r2SCAN+rVV10 with HSE06 band edges run on tetragonal NiSi3P4(100) on tetragonal Ca4As2O(001) finished: ΔEv (film relative to the substrate) = 0.241 eV, ΔEc (film relative to the substrate) = -0.706 eV